DFT results

Co2Ni5RuGe2Si6 (P1) by MACE-MPA-0 (machine-learned potential) → energy of mixing from CoNi3GeSi3 and CoRu3GeSi3 in the R3 structure -2.421 meV/atom
Co2Ni3Ru3Ge2Si6 (P1) by MACE-MPA-0 (machine-learned potential) → energy of mixing from CoNi3GeSi3 and CoRu3GeSi3 in the R3 structure -5.047 meV/atom